## Hf(O)H⁺ (rearranged) + H + 2e⁻ channel in the electron ionization of gas-phase Hf(O)H$_{2}$
PBE0-D3(BJ)//ωB97X-D3(BJ) results
remark: not checked against measurements
thermochemical threshold energy at 0 K: 10.17 eV

## freestanding (101)-oriented tetragonal ZrO$_{2}$ (P42/nmc) thin film with a thickness of 5 cation layers, indexed on a 3.6 × 3.6 × 5.2 Å cell, at +1.5% biaxial strain, bare
PBEsol on r²SCAN+rVV10 geometries results
remark: not checked against measurements
energy of the equally strained crystal that it was cut from relative to the bulk monoclinic (P21/c) phase without strain: 92.6 meV per cation

## amorphous mixed oxide of indium, gallium and zinc in the atomic proportions 2:2:1, O atom (bonded to 3 In at 2.06 to 2.18 Å), defect-free, quenched sample 5
DFT (r2SCAN) results
remark: such values missed their lab check; a learned potential made the glass
quadrupole coupling C_Q of ¹⁷O: 5.28 MHz
field-gradient asymmetry η: 0.59

## Al(CH$_{3}$CH(CH$_{2}$)CH$_{3}$)Cl$_{2}$ adsorbed on Al-terminated Al$_{3}$Ti(110)
detailed balance with unit sticking on rev-vdW-DF2 results
remark: this method missed its lab check on binding energies
log10 of the desorption rate constant in s⁻¹ (200 °C): -1.9
log10 of the desorption rate constant in s⁻¹ (300 °C): 1.5
log10 of the desorption rate constant in s⁻¹ (400 °C): 3.9

## clean Ru(0001) single-crystal surface, ordered monolayer of the amine C12H27N (R-NH2 → RNH2*, R = dodecyl), 5.29 molecules per nm², 1 per cell
optB88-vdW on rev-vdW-DF2 geometries results
remark: not checked against measurements; noisy by about 0.05 eV
work function of the uncoated surface: 5.31 eV

## a-HfO$_{2}$ (F coverage: 6.7 nm⁻²), full inhibitor layer of aniline (bound by aniline → aniline*), 1.19 nm² cell, 3.3 molecules per nm²
r²SCAN+rVV10 results
remark: this method missed its lab check on layers' densities and losses; one patch of a glass that a learned potential made; the slab has a lower form
mean reaction energy per molecule: -1.43 eV
reaction energy of putting back the most weakly held molecule: -1.05 eV

## amorphous In-Ga-Zn oxide (In:Ga:Zn = 1:3:2), Zn atom (bonded to 5 O at 1.99 to 2.28 Å), defect-free, quenched sample 1
r²SCAN with semicore states results
remark: such values missed their lab check; a learned potential made the glass; the sign means little, as η is near 1
quadrupole coupling C_Q of ⁶⁷Zn: 19.6 MHz

## Y-doped monoclinic ZrO$_{2}$ (P21/c) with 6.25% of cation sites doped, charge-compensating O vacancies on 1.56% of O sites and uncompensated O vacancies on a further 3.12%, stress-free, one quasi-random Zr30Y2O61 cell
hybrid DFT (HSE06) results
remark: not checked against measurements
theoretical band gap (counting any defect levels): 2.15 eV

## rhombohedral Sr$_{2}$Au$_{6}$Zn$_{3}$ in R$\bar{3}$c, r2SCAN structure
HSE06 + Boltzmann transport with a constant mean free path results
remark: not checked against measurements
transverse orbital magnetoresistance Δρ/ρ (averaged over three axes, with field times mean free path at 100 T nm): 7.2 %
transverse orbital magnetoresistance Δρ/ρ (averaged over three axes, with field times mean free path at 1000 T nm): 120 %
longitudinal orbital magnetoresistance Δρ/ρ (averaged over three axes, with field times mean free path at 100 T nm): 4.0 %
longitudinal orbital magnetoresistance Δρ/ρ (averaged over three axes, with field times mean free path at 1000 T nm): 53 %

## Ir4 cluster adsorbed on clean TiN(100), lowest flat-lying form
r²SCAN+rVV10 results
shortest Ir-Ir distance within the cluster: 2.57 Å
shortest distance to a surface N atom: 1.93 Å
net Bader charge on the cluster: -1.68 e
net Hirshfeld spin moment on the cluster: 0.4 μB
adhesion energy against the free cluster frozen in this shape (positive if bound): 13.21 eV

## amorphous Ga-Zn-O with Ga:Zn = 1:5, Zn atom (bonded to 4 O; 2.60 Å from the defect) at interstitial H (charge -1; as H on metal; nearest metals Zn at 1.6 Å, Zn at 1.8 Å, Zn at 2.6 Å, Ga at 2.9 Å and Zn at 3.2 Å)
HSE06 on r²SCAN geometries results
remark: such values missed their lab check; a learned potential made the glass; usually not the lowest form at this charge
quadrupole coupling C_Q of ⁶⁷Zn: 24.2 MHz

## AlMe2Cl adsorbed on bare rutile TiO2(110), coverage 0.87 per nm², intact
RPBE-D3//r²SCAN+rVV10 results
remark: not checked against measurements; depends on the slab's thickness
adsorption energy (against half a free [AlMe2Cl]2 molecule): -1.16 eV

## BPSG (Si$_{28}$B$_{6}$P$_{4}$O$_{75}$ model, Si:B:P = 14:3:2), reaction B-O + NH3 → B-NH2 + H-O of one molecule with one B-O bond, lowest found in a search over such bonds
rev-vdW-DF2 on r²SCAN+rVV10 geometries results
remark: barely checked against measurements; the glass is a bond-switching model; probably about 0.2 eV too low, to judge by coupled cluster on molecules
transition-state energy (relative to the free gas and the empty glass): 0.10 eV

## gas-phase reaction CuCl(vtms) → CuCl + SiMe3(vinyl), vtms: vinyltrimethylsilane
PBE0-D3(BJ) results
remark: this method missed its lab check
bond dissociation enthalpy at 298 K: 179.8 kJ/mol
reaction entropy at 298 K and 1 bar: 154 J/(mol K)

## one O atom filling a single Ir vacancy 3.5 Å beneath the Si-terminated (011) facet of IrSi, axes b < a < c, O relaxes off the site
rev-vdW-DF2 results
height of O above the clean surface's top atoms: -3.82 Å
displacement of O from the lattice site: 1.16 Å
distance from O to the nearest Si: 1.77 Å
distance from O to the nearest Ir: 2.16 Å
Bader charge of O: -1.49 e
largest displacement of a host atom: 0.24 Å

## Ag in Fm-3m, interstitial F, most stable site, F next to 6 Ag, F taken from F2 gas
DFT (r2SCAN) results
remark: not checked against measurements
solution energy (without zero-point energy): -1.26 eV
solution energy (with zero-point energy): -1.24 eV

## the reaction CH3NHCHCH2* → CH3NHCCH2* + H* on Rh(111)
RPBE//rev-vdW-DF2 results
remark: not checked against measurements
reaction energy (each species adsorbed separately): 0.12 eV

## gas-phase dissociative ionization e⁻ + norbornadiene → C7H7 (SMILES C1=CC2C=C[C]1C2) + H⁺ + 2 e⁻, parent molecule: bicyclo[2.2.1]hepta-2,5-diene
PBE0-D3(BJ)//ωB97X-D3(BJ) results
thermochemical threshold energy at 0 K: 18.13 eV

## A15 Zr$_{3}$Hg, r2SCAN structure
LAK results
ballistic conductance per area (across the (001) plane): 0.436 ×10¹⁵ S/m²
ballistic conductance per area (across the (110) plane): 0.447 ×10¹⁵ S/m²
ballistic conductance per area (across the (111) plane): 0.446 ×10¹⁵ S/m²

## β-Si3N4 in P63/m, Sb on N's site, charge +1, spin 1/2, on the N site with 3 Si at a mean 1.74 Å, about Cs symmetry, nucleus: N with 3 Si at 1.72 to 1.76 Å, 2.87 Å from the atom with the most spin, mean of 2 alike
r²SCAN on HSE06 geometries results
remark: this charge is never the stable one; in a test radical the isotropic part was over 25% off the all-electron value
isotropic ¹⁴N hyperfine coupling a: 13.5 MHz
axial ¹⁴N hyperfine coupling b (A∥ = a + 2b): 2.88 MHz

## amorphous SiO$_{2}$ with 4.1 OH/nm², reaction Ru(C6H6)(chd) → Ru(C6H6)* + chd (Ru(C6H6)(chd) = (benzene)(1,3-cyclohexadiene)ruthenium) at a full inhibitor layer of (dimethylamino)trimethylsilane (bound by SiMe3(NMe2) + H* → SiC3H9* + C2H7N; 2.8 per nm²), less one molecule per cell,, 1.45 nm² cell
r²SCAN+rVV10 results
remark: not checked against measurements; one patch of a glass that a learned potential made; the slab has a lower form
reaction energy (from the separated reactants to the separated products): 3.19 eV

## interstitial H at the Σ7 (321)[-111] symmetric tilt grain boundary in CsCl-type NiAl, 1.09 solute atoms per nm²
LAK + Landauer transport results
remark: the same calculation in r2SCAN missed its lab check on pure metals' clean boundaries; may not be converged
specific resistance added to the clean boundary's: -0.021 fΩ m²
specific resistance: 0.769 fΩ m²
mean electron reflection probability: 44.5 %
Landauer conductance per area: 0.5785 ×10¹⁵ S/m²

## wurtzite AlN in P63mc, B on Al's site next to a vacancy of Al, charge -2, spin 1/2, about C1 symmetry, nucleus: B with 4 N at 1.59 to 1.68 Å, part of the defect, 1.59 Å from the atom with the most spin
hybrid DFT (HSE06) results
remark: in a test radical the isotropic part was over 25% off the all-electron value
isotropic ¹¹B hyperfine coupling a: -23.4 MHz
axial ¹¹B hyperfine coupling b (A∥ = a + 2b): 2.78 MHz

## gaseous Al(dmp)3, dmp: 3-dimethylaminopropyl
PBE0-D3(BJ) results
shortest Al-C distance (centre to ligand): 2.009 Å
longest Al-C distance (centre to ligand): 2.018 Å
shortest Al-N distance (centre to ligand): 2.270 Å
longest Al-N distance (centre to ligand): 4.764 Å
intrinsic atomic orbital charge on the central Al: 0.91 e
Bader charge on the central Al: 2.35 e